{"formula": "methyl-functionalized amorphous SiO2 (model of SiOCH) with 2.8 Si-CH3/nm² and 1.4 OH/nm²", "case": "bis(ethylcyclopentadienyl)ruthenium adsorbed on a full inhibitor layer of 1,3-diisopropylimidazol-2-ylidene (bound by IiPr + H* → C9H17N2*; 0.7 per nm²), 1.45 nm² surface unit cell", "xc": "transition-state theory on r²SCAN+rVV10", "remark": "not checked against measurements; one patch of a glass that a learned potential made; the slab may have a lower form; with estimated vibrations", "Arrhenius activation energy of molecular desorption at 250 °C [eV]": 0.74, "log10(A_des / s⁻¹) for molecular desorption at 250 °C": 18.2, "decadic logarithm of the molecular desorption rate constant in s⁻¹ at 150 °C": 9.4, "decadic logarithm of the molecular desorption rate constant in s⁻¹ at 250 °C": 11.1, "decadic logarithm of the molecular desorption rate constant in s⁻¹ at 350 °C": 12.2}
{"formula": "amorphous Si3N4 film surface with NH2 and NH site densities of 4.3 and 4.3 nm⁻², respectively", "case": "HfCl4 adsorbed on a full inhibitor layer of butyltrihydroxysilane (bound by Si(nBu)(OH)3 + NH2* → SiC4H11O3* + NH3; 3.4 per nm²), less one molecule per cell,, 1.16 nm² surface unit cell", "xc": "transition-state theory on rev-vdW-DF2//r²SCAN+rVV10", "remark": "not checked against measurements; one patch of a glass that a learned potential made; the reference layer relaxed to a lower form; the slab has a lower form; with estimated vibrations", "Arrhenius activation energy of molecular desorption at 250 °C [eV]": 1.48, "decadic logarithm of the molecular desorption rate constant in s⁻¹ at 150 °C": 1.2, "decadic logarithm of the molecular desorption rate constant in s⁻¹ at 250 °C": 4.6, "decadic logarithm of the molecular desorption rate constant in s⁻¹ at 350 °C": 6.9}
{"formula": "OH-terminated amorphous Al2O3 (7.2 OH nm⁻²)", "case": "bis(dimethylamino)dimethylsilane adsorbed, 1.11 nm² surface unit cell", "xc": "transition-state theory on rev-vdW-DF2//r²SCAN+rVV10", "remark": "not checked against measurements; one patch of a glass that a learned potential made; the slab has a lower form", "Arrhenius activation energy of molecular desorption at 250 °C [eV]": 1.12, "decadic logarithm of the molecular desorption rate constant in s⁻¹ at 150 °C": 7.7, "decadic logarithm of the molecular desorption rate constant in s⁻¹ at 250 °C": 10.3, "decadic logarithm of the molecular desorption rate constant in s⁻¹ at 350 °C": 12.0}